{"formula": "NbS", "sg": "No. 156", "case": "substitutional Cd impurity at the Nb site, 1 out of 18", "xc": "PBEsol+DMFT", "largest lasting moment of a d shell in the paramagnet [μB]": 0.131, "largest instantaneous moment of a d shell [μB]": 1.728}
{"formula": "NiScNO", "sg": "No. 47", "case": "neutral O vacancy, simulation box of 32 atoms", "xc": "PBEsol+DMFT", "largest lasting moment of a d shell in the paramagnet [μB]": 1.787, "largest instantaneous moment of a d shell [μB]": 1.868}
{"formula": "FeNi₃", "sg": "No. 166", "case": "(112̄0) surface plane, film 4.9 angstroms in thickness", "xc": "PBEsol+DMFT", "largest lasting moment of a d shell in the paramagnet [μB]": 2.727, "largest instantaneous moment of a d shell [μB]": 2.887}
{"formula": "Co₂MnTa", "sg": "No. 225", "xc": "PBEsol+DMFT", "largest lasting moment of a d shell in the paramagnet [μB]": 3.532, "largest instantaneous moment of a d shell [μB]": 3.695}